Simulation summary

crystal & system & method & remark & reactant E$_{ad}$ (negative for exothermic adsorption) [eV] & net energy change from isolated reactants to isolated products [eV] & net energy change from isolated reactants to isolated products at the most favorable site examined [eV] & ΔE (separated reactants → adsorbed products, before desorption) [eV] & desorption energy of the gas-phase product [eV] \\
\hline
(101) face of α-cristobalite (SiO$_2$) bearing 4.9 single silanols (≡Si–OH) per square nanometre & reaction O-Sn(iPr)(NMe2)2* + NH3 → O-Sn(iPr)(NH2)(NMe2)* + HNMe2 (co-reactant's ligand exchange; following O-H* + Sn(iPr)(NMe2)3 → O-Sn(iPr)(NMe2)2* + HNMe2; the grafted Sn is bonded to one O of the surface), periodic cell with a 1.63 nm² cross section & RPBE//r2SCAN+rVV10 & not checked against measurements & -0.31 & -0.30 & -0.45 & -0.25 & -0.05 \\